- Zn16Zr15TiN32 (space group P3m1): DFT-r2SCAN total magnetic moment per atom 0.00 μB/atom
- copper chromium disulfide (space group #160): r2SCAN+rVV10 total magnetic moment per atom 0.00 μB/atom
- CaHf3B8 (space group P6/mmm): DFT-r2SCAN total magnetic moment per atom 0.00 μB/atom
- Ca1 Dy1 N2 O4 Ta1 Ti1 (space group #7): DFT-r2SCAN (remark: 4f moments left out) total magnetic moment per atom 0.00 μB/atom
- TlGeAs (space group P-3m1): r2SCAN+rVV10 total magnetic moment per atom 0.00 μB/atom
- Mo2RuAl4B2 (space group Pmmn): DFT-r2SCAN total magnetic moment per atom 0.00 μB/atom
- Ga1 La1 N2 (space group #19): DFT-r2SCAN total magnetic moment per atom 0.00 μB/atom
- B2 C1 Ti3 (space group #63): r2SCAN+D4 total magnetic moment per atom 0.00 μB/atom
- B1 Ho1 O3 (space group #167): DFT-r2SCAN (remark: 4f moments left out) total magnetic moment per atom 0.00 μB/atom
- ordered LiTa₀.₅Nb₀.₅O₂ (space group #51): r2SCAN+rVV10 total magnetic moment per atom 0.00 μB/atom
- (SF3)(BF4) (space group I-4): HSE06+D3 total magnetic moment per atom 0.00 μB/atom
- Cu1 Ni6 O8 (space group #225): DFT-r2SCAN (remark: the magnetic order is undecided) total magnetic moment per atom 0.07 μB/atom